Computed values

CuC3NH4I (P-1) | r2SCAN+rVV10 shifted to the HSE06 gap | static refractive index n(0): 2.03 | optical permittivity ε_opt: 4.13 | real part of the complex refractive index at 589 nm: 2.18 | birefringence Δn at long wavelengths: 0.238 | Δn at 589 nm: 0.391 | direct absorption edge (α = 1 μm⁻¹): 2.40 eV
quadruple perovskite NaCu3Ru4O12 | r2SCAN+U | Ru quadrupolar asymmetry parameter ηQ: 0.00 | magnitude of the Ru quadrupole coupling constant: 10.2 MHz | highest-frequency Ru NQR line: 3.05 MHz | Vzz(O): -8.78 ×10²¹ V/m² | O quadrupolar asymmetry parameter ηQ: 0.44 | magnitude of the O quadrupole coupling constant: 5.43 MHz
BaAgAu4 (F-43m) | r2SCAN | bare conduction-electron plasma energy Ep: 4.19 eV | lowest plasmon energy: 9.32 eV | plasmonic FOM (−Re ε/Im ε) at 633 nm: 0.80 | percentage of solar radiation absorbed by an opaque slab: 39 % | T_lum (film thickness 10 nm): 40 % | mean imaginary dielectric constant ε₂ due to interband transitions at wavelengths of 800 to 2500 nm: 33
CuSeO4·5H2O (P-1) | r2SCAN+rVV10 | ΔE_hull: 0.0 meV/atom | cohesive energy: 3.64 eV atom⁻¹ | density ρ: 2.70 g/cm3; vs experiment: density = 2.56 g/cm³
NaMnP (No. 129) | r2SCAN | band-gap shift per unit pressure: -43.3 meV/GPa | calculated ∂Eg/∂(ln V): 1.96 eV | calculated direct-gap volume deformation potential aV: 1.54 eV | volume dependence of the magnetic moment, ∂ln m/∂ln V: 0.38 | modulus of hydrostatic compression: 45.3 GPa
Ca4Au3 (No. 166) | r2SCAN | 3d-projected local density of states at the Fermi level per eV per calcium atom: 0.86 | 5d-projected local density of states at the Fermi level per eV per gold atom: 0.040
Rh8Pt2Al (No. 12) | r2SCAN | interband ε2 at 3 eV: 14 | interband ε2 at 5 eV: 4.8
Er(SeO3)Cl (No. 62) | r2SCAN | bulk-to-shear modulus ratio: 1.93 | longitudinal sound velocity: 3.94 km s⁻¹ | shear sound velocity: 2.18 km s⁻¹ | mean sound speed: 2.43 km s⁻¹ | Debye temperature: 275 K | minimum lattice thermal conductivity κ_min: 0.67 W/m-K